First-principles data

- WNb2CN2 [Ima2]: DFT (PBE) calculated band gap Eg 0.00 eV
- InScS2Te [Imm2]: DFT (PBE) calculated band gap Eg 1.62 eV